Si1 Ta2 in I4/mcm, -1.2% uniaxial strain along [100]
functional: OFR2
density of states within about 0.2 eV of the Fermi energy: 0.543 states/eV per atom
strain energy: 1.823 meV/atom
uniaxial stress σ (positive in tension): -2.899 GPa

Ga3 Ge1 Sr2 in Pmm2
functional: HSE06
density of states within about 0.2 eV of the Fermi energy: 0.233 states/eV per atom